Computed values

When F-43m SiGe containing 3.7×10²⁰ cm⁻³ of Tl_Si defects (1.56% of Si sites) (ordered alloy, periodic array of neutral dopants, at the undoped r2SCAN lattice, no spin-orbit coupling) is calculated with LAK on r2SCAN geometries (remark: not checked against measurements), the E$_{c}$(L) − E$_{CBM}$ in the undoped host is 0.451 eV and the change with doping in the height of the L valley above the conduction band edge is -0.007 eV. We ran TASK on r2SCAN geometries on F-43m AlSb containing 5.4×10²⁰ cm⁻³ of Sn_Al defects (3.12% of Al sites) (periodic array of neutral dopants, at the undoped r2SCAN+rVV10 lattice, no spin-orbit coupling) (remark: not checked against measurements) and found that its E$_{c}$(L) − E$_{CBM}$ in the undoped host is 0.373 eV, its E$_{c}$(Γ) − E$_{CBM}$ in the undoped host is 0.956 eV and its dopant-induced change in the offset of the zone-center conduction valley from the band edge is -0.095 eV.